First-principles data

Al4RhYLaSi2 [I4mm] was studied in derived from the RPA on formation and cohesion (on r²SCAN's orbitals), where its −ΔH_f per unit mass (RPA) equals 1.303 kJ/g.